## LiSr2AuO4 (space group P4/mmm, tetragonal), biaxially strained by +2% in the (001) plane, cell otherwise fixed
r²SCAN results
computed smallest valence-to-conduction band gap at the same k-point: 1.601 eV

## CsK2TlCl4 (space group P2/m, monoclinic), biaxially strained by +1.5% in the (010) plane, cell otherwise fixed
PBEsol0 results
energy at which optical absorption first reaches 10 per micrometre: 5.962 eV
reflectance R at λ = 589 nm: 6.006 %
n(589 nm): 1.649
imaginary refractive index (589 nm): 0.000
n(193 nm): 2.246
imaginary refractive index (193 nm): 0.403

## BaNiPdP4 (space group I-4m2, tetragonal), -0.5% uniaxial strain parallel to [100]
HSE results
computed bandgap energy: 0.0 eV

## K2TeI2Br2 (space group Pmmn)
GGA-PBEsol results
remark: doubtful
harmonic average of the effective mass of holes over crystal directions: 2.753 m_0

## antiperovskite Sr3SnO (space group Pm-3m)
optB88-vdW results
mean atomic volume: 27 A^3/atom

## Cu3SbS4 (space group P-43m, cubic), (110) biaxial strain, ε = -3%
SOGGA results
mean density of states in a window of roughly ±0.2 eV centred on E_F: 0.234 states/eV per atom

## HoSCl (space group Pmmn), +0.75% uniaxial strain along [001]
rev-vdW-DF2 results
distance from Ho to its farthest first-shell neighbor: 2.739 angstrom
strain averaged over the two transverse directions: -0.081 %

## Sr2CuSb (space group Fm-3m, cubic)
PET-OMat-S (machine-learned potential) results
mean atomic volume: 30 A^3/atom

## MgCd2Zn2O5 (space group C222, orthorhombic)
HSE results
remark: doubtful: it includes the strain energy of another functional's geometry
energy relative to the I-4m2 ordering: -4.020 meV atom⁻¹

## Be8CoIrAl2 (space group P-4m2, tetragonal), at 1.5 GPa
r²SCAN results
computed smallest valence-to-conduction band gap at the same k-point: 0.672 eV

## Sc2Ni2Zn (space group Immm, orthorhombic)
r²SCAN results
distance from Ni to its farthest first-shell neighbor: 2.805 angstrom

## CO2 (space group R-3m), at 1.5 GPa
HSE06+D3 results
median energy of optical transitions: 11.73 eV

## Sn5Ge10Pb (space group P3m1, trigonal)
r²SCAN results
lattice constant a: 4.259 angstrom
c-axis lattice parameter: 28.19 angstrom
density ρ: 5.727 g cm⁻³
nearest-neighbor distance averaged over all atoms: 2.563 angstrom
minimum first-shell coordination distance d_min of Ge: 2.442 angstrom
distance from Ge to its farthest first-shell neighbor: 2.754 angstrom

## Fe12GaGe3 (space group Imm2), spins alternating (010) planes
SOGGA results
magnetic moment per atom: 0.0 μB per atom

## W2Mo2NbCrC6 (space group Cm, monoclinic), (001) biaxial strain, ε = -1.2%
r²SCAN results
distance from W to its farthest first-shell neighbor: 2.181 angstrom
strain along the (001) plane normal: 0.839 %

## Pb7SnS6Se2 (space group P2/m, monoclinic), (100) biaxial strain, ε = -1.5%
HSE results
mean atomic volume: 26 A^3/atom